crystal; space group; system; method; result
cubic iron; Im3̄m; pure shear stress on the (110) plane in the [001] direction; GGA-PBEsol; "magnetic moment (per 1-atom cell, at 0% shear strain) 2.1 μB; magnetic moment (per 1-atom cell, at 1.4% shear strain) 2.1 μB; magnetic moment (per 1-atom cell, at 3.5% shear strain) 2.11 μB; magnetic moment (per 1-atom cell, at 7% shear strain) 2.13 μB; magnetic moment (per 1-atom cell, at 10.5% shear strain) 2.17 μB; magnetic moment (per 1-atom cell, at 14% shear strain) 2.2 μB"
Co; P63/mmc; in shear on (0001) along [1-100], other stresses relaxed; GGA-PBEsol; "magnetic moment (per 2-atom cell, at 10.5% shear strain) 3.18 μB; magnetic moment (per 2-atom cell, at 14% shear strain) 3.22 μB"